When perovskite NaTaO3 ((001) film at +3% biaxial strain, space group Cc, pseudocubic axes a ≤ b) is calculated with DFT (PBEsol) (remark: not checked against measurements), the lattice parameter along the a axis is 4.007 Å, the b-axis length is 4.007 Å, the lattice parameter c is 3.854 Å, the V_cell/Z is 61.88 Å3 and the average cation–anion–cation bond angle between linked octahedra is 162.4 deg.
When the etch step (*O)3Si(NH2) + HF(g) → (*O)2SiF(NH2) + *OH (HF breaking the Si-O back bond) on α-cristobalite SiO₂(101) slab terminated by 4.9 single Si–OH groups per nm² of surface (cell area 1.63 nm²) is calculated with RPBE//r2SCAN+rVV10 (remark: r2SCAN+rVV10 missed its lab check on barriers; a higher saddle may lie on the way), the activation energy E_a with respect to the adsorbed reactant state is 1.59 eV, the saddle-point energy relative to the separated-reactant asymptote is 1.02 eV and the reverse activation energy is 0.15 eV.